Computed values

L21 MnCu2Al / optB86b-vdW (remark: doubtful: it includes the strain energy of another functional's geometry) / energy of formation -0.10 eV/atom
Au1 Pd1 Y1 Zn5 (space group C2/m) / PET-MAD-S 1.6 (machine-learned potential) / energy of formation -0.42 eV/atom
Al2 Cu1 Li1 Se4 (space group I-42m) / DFT (r2SCAN) / energy of formation -0.99 eV/atom
Al1 Pt2 Y1 (space group R-3m) / SevenNet-l3i5 (machine-learned potential) / energy of formation -1.15 eV/atom
Cd3 Pb1 Se4 (space group I-42m) / DFT-LDA (remark: doubtful: it includes the strain energy of another functional's geometry) / energy of formation -0.42 eV/atom
Al1 Ga1 K4 Li2 P4 (space group I222) / r2SCAN-L / energy of formation -0.71 eV/atom
Cr1 Pd2 Ru6 (space group Immm) / DFT (r2SCAN) (remark: doubtful: it includes the strain energy of another functional's geometry) / energy of formation 0.16 eV/atom
Al2 S3 Se2 (space group C2/m) / r2SCAN+D3(BJ) / energy of formation -0.76 eV/atom
Ni2CuAl4 (space group C2/m) / DFT (PBEsol) / energy of formation -0.43 eV/atom
Ba1 Ge1 Ni2 (space group R-3m) / DFT (PBEsol) / energy of formation -0.40 eV/atom
Co3 Fe4 Ni9 (space group P-4m2) / DFT (PBEsol) / energy of formation -0.07 eV/atom
Hf1 S3 Se3 Ti1 Zr1 (space group R3) / DFT-LDA (remark: doubtful: it includes the strain energy of another functional's geometry) / energy of formation -1.42 eV/atom
Al1 Cu9 In2 (space group Immm) / PET-OMat-S (machine-learned potential) / energy of formation -0.03 eV/atom
chalcopyrite LiGaTe2 / PET-MAD-S 1.6 (machine-learned potential) / energy of formation -0.76 eV/atom
In2 Mg1 Po4 (space group I-42m) / hybrid DFT (HSE06) / energy of formation -0.46 eV/atom
Cs2 Cu1 Rb3 Sb2 (space group R3m) / optB88-vdW / energy of formation -0.53 eV/atom
B3 Ir1 Nb1 (space group Cmcm) / DFT (PBEsol) / energy of formation -0.55 eV/atom
Cu4 Pd3 Pt1 (space group Im-3m) / DFT (r2SCAN) / energy of formation -0.14 eV/atom
As3 Ba4 Hg2 P1 (space group Cm) / MACE-MPA-0 (machine-learned potential) / energy of formation -0.84 eV/atom
Te5 V1 (space group Cmcm) / HSE06+D3(BJ) (remark: doubtful: it includes the strain energy of another functional's geometry) / energy of formation -0.20 eV/atom
Al1 Au3 In1 (space group P21/m) / DFT-LDA (remark: doubtful: it includes the strain energy of another functional's geometry) / energy of formation -0.23 eV/atom
CaMg2PBi (space group P3m1) / PET-OMAD-S+D3(BJ) (machine-learned potential) / energy of formation -0.73 eV/atom
Co1 Ir1 Nb1 (space group P63/mmc) / DFT-LDA (remark: doubtful: it includes the strain energy of another functional's geometry) / energy of formation -0.42 eV/atom
Al10 Au1 Cu1 Ni4 (space group C2) / OFR2 (remark: doubtful: it includes the strain energy of another functional's geometry) / energy of formation -0.29 eV/atom